Computed values

RbCr5S8 in C2/m
functional: r²SCAN
mean force-constant self-term for Rb: 25 N/m
mean force-constant self-term for Cr: 185 N/m
mean force-constant self-term for S: 144 N/m

BaMg2(AsO4)2 in #148
functional: r²SCAN
mean force-constant self-term for Ba: 59 N/m
mean force-constant self-term for Mg: 184 N/m
mean force-constant self-term for As: 806 N/m
mean force-constant self-term for O: 265 N/m

Sc2Se3 in C2/c
functional: r²SCAN
mean force-constant self-term for Sc: 112 N/m
mean force-constant self-term for Se: 104 N/m

titanium niobium carbide (Ti3NbC4) in #65
functional: r²SCAN
mean force-constant self-term for Ti: 256 N/m
mean force-constant self-term for Nb: 298 N/m
mean force-constant self-term for C: 248 N/m

chalcopyrite CdSiAs2 in I-42d
functional: r²SCAN
mean force-constant self-term for Cd: 90 N/m
mean force-constant self-term for Si: 200 N/m
mean force-constant self-term for As: 168 N/m

4H-NbSe2 in P-6m2
functional: r2SCAN+rVV10
mean force-constant self-term for Nb: 197 N/m
mean force-constant self-term for Se: 142 N/m

V4Zn5 in I4/mmm
functional: r²SCAN
mean force-constant self-term for V: 152 N/m
mean force-constant self-term for Zn: 100 N/m

CaO (quicklime) in #194
functional: r²SCAN
mean force-constant self-term for Ca: 152 N/m
mean force-constant self-term for O: 121 N/m

spinel manganese ferrite in #227
functional: r2SCAN+U
mean force-constant self-term for Mn: 178 N/m
mean force-constant self-term for Fe: 232 N/m
mean force-constant self-term for O: 187 N/m

magnesium manganese selenide (Mg4MnSe5) in #82
functional: r2SCAN+rVV10
mean force-constant self-term for Mg: 99 N/m
mean force-constant self-term for Mn: 103 N/m
mean force-constant self-term for Se: 114 N/m

CuVO4 in Imma
functional: r2SCAN+rVV10
mean force-constant self-term for Cu: 397 N/m
mean force-constant self-term for V: 526 N/m
mean force-constant self-term for O: 254 N/m

Ge2TeS in P21/m
functional: r²SCAN
mean force-constant self-term for Ge: 70 N/m
mean force-constant self-term for Te: 75 N/m
mean force-constant self-term for S: 83 N/m

Tl2Mn(SO4)2·6H2O in P21/c
functional: r2SCAN+U+rVV10
mean force-constant self-term for Tl: 32 N/m
mean force-constant self-term for Mn: 162 N/m
mean force-constant self-term for H: 254 N/m
mean force-constant self-term for S: 1191 N/m
mean force-constant self-term for O: 429 N/m

zinc-blende ZnPo
functional: r2SCAN+rVV10
mean force-constant self-term for Zn: 78 N/m
mean force-constant self-term for Po: 111 N/m

Mg2(PO4)(OH) (magnesium hydroxyphosphate) in #62
functional: r²SCAN
mean force-constant self-term for Mg: 179 N/m
mean force-constant self-term for H: 284 N/m
mean force-constant self-term for P: 1058 N/m
mean force-constant self-term for O: 367 N/m

calcium manganese sulfide (CaMn8S16) in #164
functional: r2SCAN+rVV10
mean force-constant self-term for Ca: 78 N/m
mean force-constant self-term for Mn: 187 N/m
mean force-constant self-term for S: 115 N/m

rubidium barium bismuth oxide (RbBa2BiO5) in #71
functional: r²SCAN
mean force-constant self-term for Rb: 24 N/m
mean force-constant self-term for Ba: 115 N/m
mean force-constant self-term for Bi: 429 N/m
mean force-constant self-term for O: 120 N/m

Zr5Sn3P in P63/mcm
functional: r²SCAN
mean force-constant self-term for Zr: 151 N/m
mean force-constant self-term for Sn: 142 N/m
mean force-constant self-term for P: 174 N/m

CoGaTeO6 in #102
functional: r2SCAN+U
mean force-constant self-term for Co: 466 N/m
mean force-constant self-term for Ga: 286 N/m
mean force-constant self-term for Te: 703 N/m
mean force-constant self-term for O: 282 N/m

CrPTeS3 in #12
functional: r2SCAN+rVV10
mean force-constant self-term for Cr: 179 N/m
mean force-constant self-term for P: 321 N/m
mean force-constant self-term for Te: 121 N/m
mean force-constant self-term for S: 157 N/m

silver gold sulfide (AgAuS2) in #12
functional: r2SCAN+rVV10
mean force-constant self-term for Ag: 66 N/m
mean force-constant self-term for Au: 226 N/m
mean force-constant self-term for S: 141 N/m

Gd2HfO5 in Pnma
functional: r²SCAN
mean force-constant self-term for Gd: 199 N/m
mean force-constant self-term for Hf: 527 N/m
mean force-constant self-term for O: 190 N/m

beta-YF3-type gadolinium fluoride
functional: r²SCAN
mean force-constant self-term for Gd: 242 N/m
mean force-constant self-term for F: 105 N/m

calcium yttrium molybdenum oxide (Ca2YMoO6) in #14
functional: r2SCAN+U
mean force-constant self-term for Ca: 117 N/m
mean force-constant self-term for Y: 255 N/m
mean force-constant self-term for Mo: 480 N/m
mean force-constant self-term for O: 174 N/m

HfH2S in R3m
functional: r²SCAN
mean force-constant self-term for Hf: 273 N/m
mean force-constant self-term for H: 78 N/m
mean force-constant self-term for S: 183 N/m

triclinic potassium gadolinium molybdate
functional: r²SCAN
mean force-constant self-term for K: 47 N/m
mean force-constant self-term for Gd: 181 N/m
mean force-constant self-term for Mo: 913 N/m
mean force-constant self-term for O: 251 N/m

AgGaSiSe4 in #82
functional: r2SCAN+rVV10
mean force-constant self-term for Ag: 54 N/m
mean force-constant self-term for Ga: 150 N/m
mean force-constant self-term for Si: 240 N/m
mean force-constant self-term for Se: 140 N/m

β-zinc tetraborate
functional: r²SCAN
mean force-constant self-term for Zn: 167 N/m
mean force-constant self-term for B: 504 N/m
mean force-constant self-term for O: 429 N/m

indium iridium oxide (In2IrO6) in #58
functional: r²SCAN
mean force-constant self-term for In: 234 N/m
mean force-constant self-term for Ir: 725 N/m
mean force-constant self-term for O: 217 N/m

NaAlP2S6 in Fdd2
functional: r²SCAN
mean force-constant self-term for Na: 30 N/m
mean force-constant self-term for Al: 132 N/m
mean force-constant self-term for P: 391 N/m
mean force-constant self-term for S: 160 N/m

Ba2CuHgO4 (Hg1201) in #123
functional: r²SCAN
mean force-constant self-term for Ba: 108 N/m
mean force-constant self-term for Cu: 218 N/m
mean force-constant self-term for Hg: 241 N/m
mean force-constant self-term for O: 133 N/m

titanium iron phosphide (TiFeP) in #62
functional: r²SCAN
mean force-constant self-term for Ti: 174 N/m
mean force-constant self-term for Fe: 172 N/m
mean force-constant self-term for P: 225 N/m